Calculated properties

Crystal	Case	Functional	Remark	Threshold defect concentration (lowering the lattice thermal conductivity at 300 K by 10%) [cm⁻³]	Threshold defect concentration (lowering the lattice thermal conductivity at 300 K by 50%) [cm⁻³]
β-silicon carbide	Ni$_{Si}$, charge -1, 3 unpaired electrons, no free-carrier scattering	r2SCAN + T-matrix and Boltzmann transport	this method missed its lab check on dopants that give free carriers; the defect's scattering is probably a little low; leaves out scattering by the defect's spin or reorientation; may not be converged in the phonon mesh	4.6e+18	1.1e+20